crystal & symmetry & case & method & remark & result \\
\hline
electron-attachment-induced fragmentation of vapor-phase HfCl$_{3}$Br into HfCl$_{2}$Br⁻ and neutral Cl & - & - & CCSD(T)//ωB97X-D3(BJ) & not checked against measurements & thermochemical threshold at 0 K 3.73 eV \\
Sr$_{4}$In$_{2}$N & I4$_{1}$/amd, tetragonal & crystal structure from r2SCAN & r2SCAN with spin–orbit coupling + Boltzmann transport with a constant mean free path & the same calculation in r2SCAN missed its lab check; so anisotropic that a polycrystal's value can lie far from the mean & ordinary R$_{H}$ at 295 K (H ∥ a, low-field limit, negative if electron-like) 15.7 ×10⁻¹⁰ m³/C; ordinary Hall coefficient R$_{0}$ in the low-field limit (T = 295 K, H ∥ c, negative for electrons) 9.33 ×10⁻¹⁰ m³/C; direction-averaged ordinary low-field Hall coefficient R$_{H}$ at 295 K (negative for electrons) 13.6 ×10⁻¹⁰ m³/C \\